We ran PBEsol on rescaled r2SCAN geometries on (111) cleavage with Mo replacing Co atoms at the fracture plane in CoSi2 (Fm-3m) (fluorite-type structure, 2.05 Mo per nm² (1 per 4 primitive surface cells), charge-neutral cell, cleaved between atomic planes 1.53 Å apart, Si-terminated on both sides) (remark: not checked against measurements) and found that its change in relaxed work of separation per Mo atom (bulk-to-surface segregation energy, negative if embrittling) is -0.82 eV, its relative change in relaxed work of separation with respect to the pure crystal is -7.8 % and its relaxed W_sep (total for the two surfaces) is 3.15 J m-2.